Within r2SCAN+D3(BJ)-ATM, the (11-20) surface of HfTaVC2 (R3m) (film thickness 6.2 Å) is found to have a work function of 3.33 eV.

Within DFT-PBEsol, a (110) film of CaNbRh2 (about 9 Å thick (on the ordered crystal's own axes), with Sr for the outermost Ca) is found to have a work function of 3.18 eV.

Within DFT-PBEsol, the (100) surface of V8Mo (I4/mmm) (17.9 Å film) is found to have a work function of 3.87 eV.

The (110) surface of CaLa2Zn (P4mm) (7.7 Å film) was studied in rev-vdW-DF2, where its work function equals 2.92 eV.

The (11-20) surface of Ag3Al (P-6m2) (film thickness 8.7 Å) was studied in DFT-r2SCAN (remark: doubtful), where its work function equals 4.28 eV.

Within DFT (LDA), the (001) surface of RuAsTe (P2_1/c) (film thickness 14.7 Å) is found to have a work function of 4.82 eV.

The (11-20) surface of PdNi3In6 (P3m1) (6.6 Å film) was studied in DFT-r2SCAN, where its work function equals 4.41 eV.

Within MS0, the (100) surface of ZrAsS (Immm) (film thickness 3.6 Å) is found to have a work function of 3.86 eV.

The (100) surface of SrPdP (I4_1md) (film thickness 10.5 Å) was studied in r2SCAN+SOC, where its work function equals 3.25 eV.

The (11-20) surface of Nb4W2Mo3 (P-3m1) (6.8 Å film) was studied in HISS, where its work function equals 4.79 eV.

The (100) surface of SrAuZn2Sn (I4mm) (film thickness 8.9 Å) was studied in r2SCAN+SOC, where its work function equals 3.31 eV.

Within DFT-r2SCAN, the (110) surface of HfPdNi (I4mm) (film thickness 9.3 Å) is found to have a work function of 4.24 eV.

The (11-20) surface of Y2PdSe (R-3m) (film thickness 5.9 Å) was studied in TM, where its work function equals 3.20 eV.

Within DFT (LDA), the (010) surface of CrAl (Pnma) (film thickness 4.1 Å) (remark: doubtful) is found to have a work function of 4.79 eV.

Within HSE12s, the (10-10) surface of Ti2Pt3Cu3 (R32) (film thickness 8.1 Å) is found to have a work function of 4.39 eV.

Within r2SCAN+SOC, the (11-20) surface of TaNbInC (P-6m2) (film thickness 7.9 Å) is found to have a work function of 3.79 eV.

Within DFT-HSE06, a thin (100)-oriented layer of Pt2ZnGa2 (thickness ≈ 14 Å, indices referred to the ordered cell, Sn substituted for the outermost Ga) is found to have a work function of 4.83 eV.

Within DFT-PBEsol, the (11-20) surface of Ba2MgSn6 (P-3m1) (10.4 Å film) is found to have a work function of 3.93 eV.

A thin (100)-oriented layer of NbPt3 (approximately 9 Å thick, with Pd on the outermost Pt sites) was studied in DFT-r2SCAN, where its work function equals 4.74 eV.

Within DFT-HSE06, the (100) surface of LaCu2GaSn (P4/nmm) (film thickness 8.7 Å) (remark: doubtful: the cells may differ in a second way, such as a distortion that only some of them made, so their differences needn't come from the stated change) is found to have a work function of 4.05 eV.

The (100) surface of MgCoGe (P4/nmm) (5.8 Å film) was studied in DFT-PBEsol, where its work function equals 4.20 eV.

Within DFT-PBEsol, the (100) surface of SrAgZnSi2 (I-4m2) (film thickness 4.3 Å) is found to have a work function of 3.57 eV.

Within r2SCAN+SOC, the (110) surface of Ba2Ca3Ag2 (C2/m) (film thickness 12.6 Å) is found to have a work function of 2.49 eV.

Within DFT-PBEsol, the (100) surface of MnFe2Ni3 (C2/m) (film thickness 14.9 Å) (remark: doubtful) is found to have a work function of 4.43 eV.